Computed values

Compound & Symmetry & System & Functional & Remark & Result \\
\hline
gas-phase silylation MoO2(acac)2 + Si2H6 → MoO2(SiH3)(acac) + SiH3OC(CH3)(CHC(CH3)(O)) & - & acac: acetylacetonate & ωB97X-D3(BJ) & - & length of the reacting Mo–O bond in the first reactant 2.00 angstrom; Mo–O Mayer bond order in the first reactant (reacting bond) 0.95; atomic charge of Mo in the first reactant from Hirshfeld population analysis 0.93 e; Si-Si bond length (reacting bond, second reactant) 2.33 angstrom; Mayer bond order (MBO) of the second reactant's reacting Si–Si bond 0.95; Hirshfeld partial charge on Si at the reaction site of the second reactant 0.2 e \\
gas-phase dipolar dissociation e⁻ + Ru(CO)$_{3}$(NH$_{3}$) → Ru(CO)$_{2}$(NH$_{3}$)⁻ + CO⁺ + e⁻ & - & - & r2SCAN-D4//ωB97X-D3(BJ) & not checked against measurements & thermodynamic threshold energy at 0 K 14.98 eV \\
third intermediate in the aqueous cleavage of the Ge-O bond of Ge(OH)2F-OSiH3 (a cluster model of SiGe's oxide) by HF & - & 3 further explicit waters, etchant at 1 mol/L, associative path; at this point: adduct & B3LYP-D4/C-PCM & - & Ge–O distance to the leaving group 1.880 angstrom \\
MoSi$_{2}$ (molybdenum silicide) & I4/mmm & (211) slab, outer planes as cut: Si/Mo/Si/Si at depths of 0.0/0.5/0.9/1.4 Å, axes: 3.2 × 3.2 × 7.9 Å & rev-vdW-DF2 & not checked against measurements & surface energy per unit area 2.51 J/m^2 \\